Simulation summary

Pt on the Al site in trigonal Al$_3$Pt$_2$ (space group P$\bar{3}$m1, #164) (site symmetry -3m., multiplicity 1) was studied in PBEsol + dilute-defect thermodynamics with r2SCAN vibrations (remark: not checked against measurements), where its log10 of the equilibrium defect concentration per lattice site at 400 °C in the stoichiometric crystal equals -20.0, its log10 of the equilibrium defect concentration per lattice site at 400 °C with 0.2 at.% excess Al equals -29.4 and its log10 of the equilibrium defect concentration per lattice site at 400 °C with 0.2 at.% excess Pt equals -9.6.
A Si self-interstitial in hexagonal pentatitanium trisilicide (space group P6$_3$/mcm, #193) (in an interstitial hole (non-split), lowest formation energy among the sites found) was studied in PBEsol + dilute-defect thermodynamics with r2SCAN vibrations (remark: not checked against measurements), where its log10 of the equilibrium defect concentration per lattice site at 400 °C in the stoichiometric crystal equals -10.5, its log10 of the equilibrium defect concentration per lattice site at 400 °C with 0.2 at.% excess Si equals -2.5 and its log10 of the equilibrium defect concentration per lattice site at 400 °C with 0.2 at.% excess Ti equals -15.5.
Al on the Lu site in cubic Al$_3$Lu (space group Pm$\bar{3}$m, #221) was studied in RPBE + dilute-defect thermodynamics with r2SCAN vibrations (remark: not checked against measurements), where its log10 of the equilibrium defect concentration per lattice site at 400 °C in the stoichiometric crystal equals -9.8, its log10 of the equilibrium defect concentration per lattice site at 400 °C with 0.2 at.% excess Al equals -2.8 and its log10 of the equilibrium defect concentration per lattice site at 400 °C with 0.2 at.% excess Lu equals -19.2.
A W self-interstitial in tetragonal pentatungsten trisilicide (space group I4/mcm, #140) (in an interstitial hole (non-split), lowest formation energy among the sites found) was studied in PBEsol + dilute-defect thermodynamics with r2SCAN vibrations (remark: not checked against measurements), where its log10 of the equilibrium defect concentration per lattice site at 400 °C in the stoichiometric crystal equals -40.5, its log10 of the equilibrium defect concentration per lattice site at 400 °C with 0.2 at.% excess Si equals -42.7 and its log10 of the equilibrium defect concentration per lattice site at 400 °C with 0.2 at.% excess W equals -39.4.
Within RPBE + dilute-defect thermodynamics with r2SCAN vibrations, Sc on Al's site paired with interstitial Al in ScAl (space group Pm-3m) (lowest such form found) (remark: not checked against measurements) is found to have a log10 of the equilibrium defect concentration per lattice site at 400 °C in the stoichiometric crystal of -21.6, a log10 of the equilibrium defect concentration per lattice site at 400 °C with 0.2 at.% excess Al of -23.1 and a log10 of the equilibrium defect concentration per lattice site at 400 °C with 0.2 at.% excess Sc of -20.3.
Within r2SCAN + dilute-defect thermodynamics with r2SCAN vibrations, Ca on the Si site in orthorhombic calcium monosilicide (space group Cmcm, #63) (remark: not checked against measurements; uses lower magnetic states in which it wasn't relaxed) is found to have a log10 of the equilibrium defect concentration per lattice site at 400 °C in the stoichiometric crystal of -24.2, a log10 of the equilibrium defect concentration per lattice site at 400 °C with 0.2 at.% excess Ca of -9.0 and a log10 of the equilibrium defect concentration per lattice site at 400 °C with 0.2 at.% excess Si of -37.1.
Within r2SCAN + dilute-defect thermodynamics with r2SCAN vibrations, Y on the Al site in cubic Al$_2$Y (space group Fd$\bar{3}$m, #227) (remark: not checked against measurements) is found to have a log10 of the equilibrium defect concentration per lattice site at 400 °C in the stoichiometric crystal of -13.3, a log10 of the equilibrium defect concentration per lattice site at 400 °C with 0.2 at.% excess Al of -23.1 and a log10 of the equilibrium defect concentration per lattice site at 400 °C with 0.2 at.% excess Y of -2.7.
Interstitial Cu in Cu3Al (space group Pmmn) (in an open site, not as a dumbbell, lowest such form found, with the a axis shorter than b) was studied in PBEsol + dilute-defect thermodynamics with r2SCAN vibrations (remark: not checked against measurements), where its log10 of the equilibrium defect concentration per lattice site at 400 °C in the stoichiometric crystal equals -20.0, its log10 of the equilibrium defect concentration per lattice site at 400 °C with 0.2 at.% excess Al equals -20.1 and its log10 of the equilibrium defect concentration per lattice site at 400 °C with 0.2 at.% excess Cu equals -19.8.